hafnium–oxygen bond rupture by the combined action of HF and H$_3$O⁺ in water for the Hf(OSiH$_3$)$_2$(OH)–OSiH$_3$ cluster representing hafnium silicate, 3 further explicit waters, etchant at 1 mol/L, its parts already together, a path on which the metal first binds the new group / r2SCAN-D4/SMD//B3LYP-D4 (remark: this method missed its lab check; in ωB97M-V/SMD it lies below a neighboring minimum, so is no barrier from that side; includes the metal's uptake of water; the metal may hold too few waters; forms with a further bridge, which can be much lower, were left out) / ΔG‡(TS2, H transfer) measured from the separated reactants at 25 °C -87.1 kJ mol⁻¹
a-In-Ga-O (cation ratio In:Ga = 1:2), Ga atom (bonded to 5 O; 2.35 Å from the defect) at interstitial H (charge +1; as a hydroxyl; nearest metals Ga at 2.3 Å, Ga at 2.4 Å, In at 2.8 Å, Ga at 3.0 Å and Ga at 3.0 Å) / LAK on r2SCAN geometries (remark: such values missed their lab check; a learned potential made the glass) / C_Q (e²qQ/h) of ⁷¹Ga 24.5 MHz
reaction Ru(CH2CHCHCH2)(PhEt)* → Ru(CH2CHCHCH)(PhEt)* + H* on Ru(0001) precovered with 7.5 CO per nm², 1.59 nm² cell, PhEt: ethylbenzene / rev-vdW-DF2 (remark: this method missed its lab check on clean surfaces' barriers) / transition-state energy referenced to the vapor-phase reactant -1.68 eV
a-In–Ga–Zn–O with cation ratio In:Ga:Zn = 3:1:1, O atom (bonded to 4 In; 3.91 Å from the defect) at interstitial H (charge -1; as H on metal; nearest metals In at 1.8 Å, In at 2.2 Å, In at 2.8 Å, Ga at 3.6 Å and In at 3.6 Å) / HSE06 on r2SCAN geometries (remark: such values missed their lab check; a learned potential made the glass; the structure isn't a minimum in HSE06; usually not the lowest form at this charge; includes a lasting rearrangement of the glass) / ¹⁷O QCC (C_Q) 3.47 MHz
Ta$_2$N in P$\bar{3}$m1, no. 164, freestanding 0.44-nm-diameter nanowire oriented along the [10$\bar{1}$0] direction, 6 atoms per repeat, as Ta4N2 / RPBE on rescaled r2SCAN geometries (remark: this method missed its lab check on elements' work functions) / workfunction ϕ 3.37 eV
Cl on O's site in amorphous In-Ga oxide (In:Ga = 1:5), Fermi level at the conduction band minimum, against ½Cl2 and ½O2 / DFT-HSE06 (remark: a learned potential made the glass; not checked against measurements) / std. dev. of formation energy over sites, q = +1 0.54 eV
gas-phase dissociative ionization e⁻ + GaCl2(NMe2) → GaCl2 + NMe2⁺ (rearranged) + 2 e⁻ / ωB97M-V//ωB97X-D3(BJ) (remark: not checked against measurements) / thermochemical threshold at 0 K 8.89 eV
NbC in Fm-3m, Ir migration by the vacancy mechanism, on C's site, paired with a vacancy of C / RPBE on r2SCAN geometries (remark: not checked against measurements; the ideal crystal is unstable in this method; activation energies built on it missed their lab check) / E$_m$ (3D) 2.47 eV / E$_{saddle}$,max (solute hops) − E$_{min}$ (solute–vacancy pair) 1.59 eV
water-induced rupture of the Ge–Ge bond in the model germanium cluster GeH(GeH$_3$)$_2$-GeH$_3$ with the aid of NH$_3$ in aqueous medium, 3 further explicit waters, etchant at 1 mol/L, direct path with no adduct / ωB97M-V/C-PCM//B3LYP-D4 (remark: this method missed its lab check; the change with temperature is unreliable; ωB97M-V's barriers for Ge and SiGe are far above those from measured etch rates) / base-10 logarithm of the per-bond Eyring rate in s⁻¹ at 80 °C and an etchant concentration of 1 mol L⁻¹ -10.8
freestanding GaN thin film with (0001) orientation and 6 cation layers derived from the wurtzite structure (P63mc), 2×2 cell, with 3 × (OH⁻ added on the positive face and H⁺ added on the negative face) per 35 Å² cell / r2SCAN on r2SCAN+rVV10 geometries (remark: not checked against measurements; sensitive to the arrangement of H) / vacuum-level shift on going from the negatively to the positively polarised face 0.88 eV
gas-phase reaction RuOF$_4$ + HN(CH$_3$)$_2$ → RuO(N(CH$_3$)$_2$)F$_3$ + HF / PBE0-D3(BJ)//ωB97X-D3(BJ) (remark: the same calculation in ωB97M-V missed its lab check on activation energies) / enthalpic barrier at 298 K from infinitely separated reactants along the singlet reaction path -64.7 kJ mol⁻¹
monoclinic HfO$_2$ in P2$_1$/c, no. 14, nearest-neighbor Nb$_\text{Hf}$–Lu$_\text{Hf}$ pair, charge -1, spin 1/2, about C1 symmetry, nucleus: Lu with 7 O at 2.15 to 2.34 Å, part of the defect, 3.29 Å from the atom with the most spin / r2SCAN on HSE06 geometries (remark: the isotropic part lacks core polarization) / ¹⁷⁵Lu isotropic hyperfine parameter a 13.2 MHz / anisotropic ¹⁷⁵Lu hyperfine constant b (A∥ = a + 2b) 0.64 MHz
initially bare Si(100), with buckled dimers (p(2×2)), then modified (added HBr: 1.7 per nm²), recoil ejection of H from the surface, kick along the outward normal to the H atom, which has 1 H-Si bond to the surface and lies 0.64 Å below the highest atom, 1.18 nm² cell at 0 K / PBEsol on r2SCAN geometries (remark: the same calculation in r2SCAN missed its lab check on differences between elements' cohesive energies) / neutral H removal energy at frozen geometry 3.49 eV
Cl$_2$-driven aqueous oxidation of Si-H in the Si(OSiH$_3$)$_3$-H model cluster of native silicon oxide, 3 further explicit waters, etchant at 1 mol/L, one-step oxidation / ωB97M-V/SMD//B3LYP-D4 (remark: this method missed its lab check) / largest free energy barrier at 25 °C measured from the reactants or any preceding minimum 51.7 kJ mol⁻¹ / base-10 logarithm of the per-bond Eyring rate in s⁻¹ at 25 °C and an etchant concentration of 1 mol L⁻¹ 3.7 / log_10 of the second-order transition-state theory rate constant per bond in M⁻¹ s⁻¹ (25 °C, dilute limit) 3.7
4H-SiC in P6$_3$mc, no. 186, Ta$_\text{C}$, 4H polytype, quasi-cubic (k) C site, charge +2, 1 unpaired electron, Ta relaxed off the site / PBEsol (partly with r2SCAN force constants) + T-matrix (remark: not checked against measurements; the defect's scattering is probably a little low; a charged defect's resonance can depend on the cell's size; leaves out scattering by the defect's spin or reorientation; from a small supercell, whose images affect the defect strongly) / frequency of the lowest phonon-scattering resonance, sharp or broad, determined from scattering phase shifts 2.7 THz
SiH$_3$N(CH$_3$)$_2$(ads) → SiH$_2$N(CH$_3$)$_2$(ads) + H(ads) on TiSi$_2$(111) (C54 phase, Si termination, Si precoverage 8.8 nm⁻²), 1.36 nm² cell / harmonic transition-state theory on optB88-vdW//rev-vdW-DF2 (remark: the same calculation in rev-vdW-DF2 missed its lab check on clean surfaces' barriers) / log10 of the forward rate coefficient in s⁻¹ at 200 °C 4.5 / log10 of the forward rate coefficient in s⁻¹ at 300 °C 5.8 / log10 of the forward rate coefficient in s⁻¹ at 400 °C 6.7 / log10 of the reverse rate coefficient in s⁻¹ per surface site at 300 °C, for unit coverages of the reacting species 2.5 / base-10 logarithm of the reactive sticking coefficient at 300 °C -4.8
bare hexagonal La$_2$O$_3$(0001) surface, surface O atom (bonded to 3 La, and to N of the adsorbate; 0.6 Å above the adsorbate-free surface's top heavy atom) beside reacted NF3 (split into NO (with O from the slab, on La and O) and 3 × F (on La)), coverage 0.83 per nm² / r2SCAN on r2SCAN+rVV10 geometries (remark: other products may be lower; a little less sure, as it converged slowly) / q$_{Bader}$(O) with the core hole (hole charge included) -0.49 e
the reaction HCOOH* → CHOH* + O* on Mo(110) precovered with 7.1 CO per nm², 1.12 nm² cell / r2SCAN+rVV10//rev-vdW-DF2 (remark: the same calculation in rev-vdW-DF2 missed its lab check on clean surfaces' barriers; the barrier may be far too high, as the top wasn't joined to the reactant; any barrier to entering the layer is left out; no saddle, as the path falls straight to the products) / maximum energy along the proposed reaction path, relative to the gas-phase reactant -1.27 eV
SiH2Cl2 adsorbed on Si-terminated CoSi2(111) precovered with 9.0 Cl per nm², 1.12 nm² cell / rev-vdW-DF2 (remark: this method missed its lab check on clean surfaces; the surface itself rearranges; may include a further rebuilding of the surface) / adsorption energy (negative values indicate binding) -0.26 eV / ΔE$_{ads}$ relative to the clean surface (positive = weaker adsorption) 0.09 eV
V2N in P-31m, K migration by the vacancy mechanism, on V's site, paired with a vacancy of V / RPBE on r2SCAN geometries (remark: not checked against measurements) / solute–vacancy binding enthalpy at 0 K (positive when the pair is bound) 2.66 eV
Mg-substituted GaAlAs$_2$ (P-4m2, 12.5% of the Ga sublattice, dopant concentration 1.4×10²¹ cm⁻³), ordered alloy, periodic array of neutral dopants, at the undoped r2SCAN lattice, no spin-orbit coupling / HSE06 on r2SCAN geometries (remark: not checked against measurements) / band velocity renormalization v/v$_{undoped}$ at the Fermi surface (corrected for Brillouin-zone folding) 0.93 / unfolded-band spectral weight at k$_F$ 85 % / Mg-derived fraction of the band at the Fermi level E$_F$ 1.3 % / host band weight on the substitution site before doping (at the Fermi surface) 1.9 %
a single F adatom on monolayer MoSe2 / DFT-PBEsol (remark: the same calculation in r2SCAN+rVV10 missed its lab check on barriers) / hopping barrier along the easiest diffusion direction 0.195 eV
a-In-Ga-O (cation ratio In:Ga = 2:1), O atom (bonded to 3 In; 2.85 Å from the defect) at an O vacancy (charge 0; the missing O was bonded to 2 In and 1 Ga; nearest metals Ga at 1.5 Å, In at 1.9 Å, In at 2.4 Å, In at 3.2 Å and Ga at 3.3 Å) / HSE06 on r2SCAN geometries (remark: such values missed their lab check; a learned potential made the glass) / ¹⁷O QCC (C_Q) 4.96 MHz
otherwise H-passivated Ge(110) surface, reaction Ga(CH3)2* + H* → GaCH3* + CH4(g) (elimination from an adsorbed fragment; the group's CH3 leaves with the other site's H) at two bonded surface atoms (Ge-Ga(CH3)2 and Ge-H), 1.36 nm² cell / RPBE//r2SCAN+rVV10 (remark: not checked against measurements) / activation energy E$_a$ 1.74 eV / energy barrier of the reverse surface reaction, from adsorbed products 1.66 eV
clean α-Al$_2$O$_3$(1$\bar{1}$02) surface, ordered monolayer of the carboxylic acid C9H18O2 (R-COOH → RCOO* + H*, R = octyl, H* on a surface anion), 4.11 molecules per nm², 1 per cell / rev-vdW-DF2 (remark: not checked against measurements) / reaction energy per molecule relative to the uncoated surface and gas-phase molecules (negative = favorable) -3.57 eV / grafting energy per unit area from the vapour onto the ungrafted surface (negative = favourable) -14.7 eV/nm²
a-Ga-Zn-O (cation ratio Ga:Zn = 1:2), O atom (bonded to 1 Ga and 2 Zn; 3.56 Å from the defect) at interstitial H (charge -1; as H on metal; nearest metals Zn at 1.7 Å, Ga at 1.7 Å, Ga at 2.7 Å, Zn at 2.8 Å and Zn at 3.1 Å) / DFT-r2SCAN (remark: not checked against measurements; a learned potential made the glass; usually not the lowest form at this charge; without the cell's charged background, about 0.2 eV higher per unit of positive charge; with the core hole its sign may differ) / initial-state chemical shift of the O 1s binding energy from its mean in the defect-free film -0.24 eV / O 1s binding energy shift in the initial-state approximation, relative to the same atom without the defect 0.07 eV
freestanding ZrO$_2$ membrane with (101) faces and 6 cation layers, derived from the tetragonal P42/nmc polymorph, indexed on a 3.6 × 3.6 × 5.2 Å cell, with 2 H2O taken up on each face, doped with 2 Al for Zr and 1 O vacancy per 45 Å² cell, dopants in the outermost cation layer / r2SCAN+rVV10 (remark: not checked against measurements; includes a lasting rearrangement of the host; sensitive to the arrangement of H; the k-mesh can miss a band edge) / vacuum level on the side nearer the dopants minus the valence band edge energy 7.11 eV / far-side ionization potential (IP) 6.88 eV / E$_{EA}$ at the dopant-side face 2.52 eV / E$_{vac}$ − E$_{CBM}$ at the far surface 2.30 eV / computed band gap (counting any surface states) 4.58 eV
Au in Fm$\bar{3}$m, no. 225, substitutional Pt solute on the Au site at a coherent (111) twin boundary, relative to its site in the bulk / RPBE on rescaled r2SCAN geometries (VASP) (remark: not checked against measurements) / segregation energy in a hexagonally stacked layer 0.0 Å from the fault centre 0.032 eV / relative energy of the site with local cubic stacking at a distance of 2.4 Å from the middle of the fault 0.020 eV
surface reaction CH$_3$CHC(ads) → CH$_2$CHC(ads) + H(ads) on ScSi(010) with mixed Sc/Si termination (c < a < b) / optB88-vdW//rev-vdW-DF2 (remark: the same calculation in rev-vdW-DF2 missed its lab check) / activation energy from the adsorbed reactant 0.86 eV
a-In-Zn-O (cation ratio In:Zn = 2:1), O atom (bonded to 2 In and 2 Zn; 2.72 Å from the defect) at an O vacancy holding two H (charge +2; as one H on metal and a hydroxyl; the missing O was bonded to 4 In; nearest metals In at 1.9 Å, In at 2.4 Å, In at 2.5 Å, In at 2.9 Å and Zn at 3.5 Å) / HSE06 on r2SCAN geometries (remark: such values missed their lab check; a learned potential made the glass) / ¹⁷O QCC (C_Q) 4.14 MHz
NbB$_2$ in P6/mmm, no. 191, lithium diffusion by exchange with a vacancy, on Nb's site, paired with a vacancy of Nb / DFT-r2SCAN / Bader charge on Li at the saddle point 0.85 e / Li magnetic moment at the saddle point 0.02 μ_B / relaxation volume at the saddle point -1.1 Å³ / shortest Li-B interatomic distance at the saddle point 2.18 angstrom / shortest Li-Nb interatomic distance at the saddle point 2.51 angstrom
hydroxylated monoclinic ZrO$_2$($\bar{1}$11) surface (4.5 bridging OH/nm²), surface Zr atom (bonded to 6 O and H; 1.8 Å below the adsorbate-free surface's top heavy atom) beside intact adsorbed SiH2(NEt2)2, coverage 0.75 per nm² / r2SCAN ΔSCF on r2SCAN+rVV10 geometries (remark: its lab check passed, but had no case like this; a bond of the surface opens; less sure for a transition metal in a compound) / ΔBE(Zr 3d5/2) vs. the substrate peak 0.09 eV / ΔBE_initial(Zr 3d5/2) vs. substrate peak 0.08 eV / ΔBE_final(Zr 3d5/2) vs. substrate peak 0.01 eV